Simulation summary

| formula | symmetry | system | method | remark | formation energy E_f [eV] |
|---|---|---|---|---|---|
| ScSb5Se3Te6 | P1 | neutral Vac_Te (site 1 of 6), 30-site supercell, all Δμ = 0 relative to the elemental phases | r2SCAN+D3(BJ) | - | 1.74 |
| TaMoS2Se2 | P-6m2 | neutral Vac_S, 24-site supercell, all Δμ = 0 relative to the elemental phases | rev-vdW-DF2 | - | 3.10 |
| WTiN2 | P3m1 | neutral Vac_N (next to 4 W), 32-site supercell, all Δμ = 0 relative to the elemental phases | PBEsol | doubtful: the cell isn't fully relaxed | 1.49 |
| Bi2Pd9Pt | P4/mmm | neutral Vac_Pd (site 3 of 4), 24-site supercell, all Δμ = 0 relative to the elemental phases | SevenNet-0 (machine-learned potential) | - | 0.39 |
| Sc3SiSe2 | C2/c | neutral Vac_Sc (site 2 of 2), 36-site supercell, all Δμ = 0 relative to the elemental phases | r2SCAN | doubtful | 2.85 |
| Co3Fe13 | P4/mmm | neutral Vac_Fe (site 1 of 4), supercell size: 32 atoms, chemical potential limit: Fe-rich | MACE-MPA-0 (machine-learned potential) | - | 2.01 |
| CdRaSbF | P4/nmm | neutral Cd_Sb, 32-site supercell, all Δμ = 0 relative to the elemental phases | r2SCAN+rVV10 | doubtful | 1.87 |
| Ge5S2SeTe2 | P1 | neutral Ge-on-Se antisite, 50-atom cell, from the pure elements | LDA | doubtful: it includes the strain energy of another functional's geometry | 1.38 |
| BiAs3 | R-3m | neutral Vac_Bi, supercell size: 32 atoms, chemical potential limit: As-rich | HSE06 | doubtful: it includes the strain energy of another functional's geometry | 1.38 |
| CsTe2O6 | Fd-3m | neutral Cs_i, 36-site supercell, all Δμ = 0 relative to the elemental phases | r2SCAN | - | 1.13 |
| TiGe3O8 | P2/m | neutral Ge_Ti, 48-site supercell, all Δμ = 0 relative to the elemental phases | HSE06 | doubtful: it includes the strain energy of another functional's geometry | 4.71 |
| BeTi | Pm-3m | neutral Be vacancy, 64-atom cell, Be-rich | r2SCAN | - | 1.83 |